Computed values

| Crystal | Space group | Case | Functional | Density of states N(E) averaged over approximately EF ± 0.2 eV [states/eV per atom] | Energy difference ΔE with respect to the unstrained lattice [meV/atom] | Uniaxial stress (tension positive) [GPa] |
|---|---|---|---|---|---|---|
| CaLaY2Te4 | P2/m, #10 | -0.8% uniaxial strain along [001] | rev-vdW-DF2 | 0.516 | 0.266 | -0.299 |